Calculated properties

A Ga atom (bonded to 5 O; 3.93 Å from the defect) at an O vacancy (charge +2; the missing O was bonded to 3 Ga; nearest metals Ga at 1.8 Å, Ga at 2.4 Å, Ga at 2.6 Å, Ga at 2.9 Å and Ga at 3.3 Å) in amorphous Ga-Zn oxide (Ga:Zn = 5:1) was studied in HSE06 on r²SCAN geometries (remark: such values missed their lab check; a learned potential made the glass; includes a lasting rearrangement of the glass), where its quadrupole coupling C_Q of ⁷¹Ga equals -29.0 MHz.
A Ga atom (bonded to 5 O; 2.42 Å from the defect) at an O vacancy holding two H (charge +2; as one H on metal and a hydroxyl; the missing O was bonded to 3 Ga; nearest metals Ga at 1.7 Å, Ga at 2.1 Å, Ga at 2.9 Å, Ga at 3.3 Å and Ga at 3.4 Å) in amorphous Ga2O3 was studied in r²SCAN (remark: such values missed their lab check; a learned potential made the glass), where its quadrupole coupling C_Q of ⁷¹Ga equals 15.4 MHz and its field-gradient asymmetry η equals 0.20.
A Ga atom (bonded to 4 O; 3.06 Å from the defect) at interstitial H (charge -1; as a hydroxyl; nearest metals Zn at 2.5 Å, Ga at 2.5 Å, Ga at 2.6 Å, Zn at 2.9 Å and Ga at 3.1 Å) in In-Ga-Zn oxide (amorphous, 1:2:1 metal atomic ratio) was studied in r²SCAN (remark: such values missed their lab check; a learned potential made the glass; it may ionize in a larger cell; metals trap two of the electrons, and in HSE06 such forms are almost never as stable as charge +1; includes a lasting rearrangement of the glass), where its quadrupole coupling C_Q of ⁷¹Ga equals -8.0 MHz and its field-gradient asymmetry η equals 0.49.
A Ga atom (bonded to 4 O; 3.48 Å from the defect) at an O vacancy (charge +2; the missing O was bonded to 2 Ga and 2 Zn; nearest metals Ga at 2.1 Å, Zn at 2.2 Å, Ga at 2.4 Å, Ga at 3.5 Å and Zn at 3.5 Å) in amorphous ternary oxide containing gallium and zinc in a mole ratio of 2 to 1 was studied in HSE06 on r²SCAN geometries (remark: such values missed their lab check; a learned potential made the glass; includes a lasting rearrangement of the glass), where its quadrupole coupling C_Q of ⁷¹Ga equals 13.8 MHz.
Within HSE06 on r²SCAN geometries, a Ga atom (bonded to 5 O; 2.39 Å from the defect) at interstitial H (charge +1; as a hydroxyl; nearest metals Ga at 2.4 Å, Ga at 2.5 Å, Ga at 2.9 Å, Ga at 2.9 Å and In at 3.4 Å) in In-Ga-Zn oxide (amorphous, 2:3:1 metal atomic ratio) (remark: such values missed their lab check; a learned potential made the glass) is found to have a quadrupole coupling C_Q of ⁷¹Ga of 25.5 MHz.
A Ga atom (bonded to 4 O; 3.97 Å from the defect) at an O vacancy (charge 0; the missing O was bonded to 2 In and 1 Ga; nearest metals Ga at 1.6 Å, In at 1.7 Å, In at 2.7 Å, In at 2.9 Å and Ga at 3.4 Å) in amorphous ternary oxide containing indium and gallium in a mole ratio of 1 to 2 was studied in LAK on r²SCAN geometries (remark: such values missed their lab check; a learned potential made the glass), where its quadrupole coupling C_Q of ⁷¹Ga equals 13.4 MHz.
A Ga atom (bonded to 4 O; 2.53 Å from the defect) at interstitial H (charge +1; as a hydroxyl; nearest metals Ga at 2.4 Å, Ga at 2.5 Å, Ga at 2.6 Å, Zn at 2.9 Å and Zn at 3.1 Å) in amorphous ternary oxide containing gallium and zinc in a mole ratio of 1 to 1 was studied in r²SCAN (remark: such values missed their lab check; a learned potential made the glass; includes a lasting rearrangement of the glass), where its quadrupole coupling C_Q of ⁷¹Ga equals -20.9 MHz and its field-gradient asymmetry η equals 0.84.
Within r²SCAN, a Ga atom (bonded to 5 O at 1.88 to 1.99 Å) in amorphous ternary oxide containing indium and gallium in a mole ratio of 1 to 5 (sample 8, generated by quenching, no defect introduced) (remark: such values missed their lab check; a learned potential made the glass) is found to have a quadrupole coupling C_Q of ⁷¹Ga of 29.2 MHz and a field-gradient asymmetry η of 0.29.
A Ga atom (bonded to 4 O; 3.36 Å from the defect) at interstitial H (charge -1; as H on metal; nearest metals Ga at 1.7 Å, Zn at 1.9 Å, Ga at 2.5 Å, Ga at 2.6 Å and Ga at 3.2 Å) in In-Ga-Zn oxide (amorphous, 1:4:1 metal atomic ratio) was studied in LAK on r²SCAN geometries (remark: such values missed their lab check; a learned potential made the glass; usually not the lowest form at this charge), where its quadrupole coupling C_Q of ⁷¹Ga equals -17.8 MHz.
Within HSE06 on r²SCAN geometries, a Ga atom (bonded to 4 O at 1.80 to 1.89 Å) in In-Ga-Zn oxide (amorphous, 3:2:1 metal atomic ratio) (sample 6, generated by quenching, no defect introduced) (remark: such values missed their lab check; a learned potential made the glass) is found to have a quadrupole coupling C_Q of ⁷¹Ga of 21.7 MHz.